formula	space group	system	functional	remark	density of states within about 0.2 eV of the Fermi energy [states/eV per atom]
cuprostibite (Cu2Sb)	-	(001) facet, 12.3 Å film	DFT (PBE)	-	0.399
Zr2AlC MAX phase	P63/mmc	(11-20) surface, 8.2 Å film	DFT (PBEsol)	-	0.742
MnFe3 (11-20)	P-6m2	4.9 Å film	DFT (PBEsol)	doubtful	1.887
Ta3Nb2 (001)	C2/m	5.1 Å film	DFT-LDA	-	1.077
TaNb3 (110)	Fm-3m	4.6 Å film	DFT (PBEsol)	-	1.303
BaZn2Ga2	P4/nmm	-	DFT (PBE)	-	0.473
VSi2	-	(0001) film, about 8 Å thick, with Nb for the outermost V	DFT (PBE)	doubtful	0.786
Pd2Al	Pnma	(010) surface, 8.2 Å film	DFT (PBE)	-	0.470